formula, symmetry, system, theory, ⟨d(C–N)⟩ over 3 N neighbors of the defect C [Å]
wurtzite AlN, "P6_3mc, #186", "carbon at the aluminum position (C_Al), charge state 0, Cs symmetry", PBEsol at r2SCAN's lattice, 1.477
h-BN, -, "complex formed by carbon at the boron position and silicon at the boron position (C_B–Si_B), C1-symmetric configuration, charge +1, at the experimental lattice", DFT-HSE06, 1.360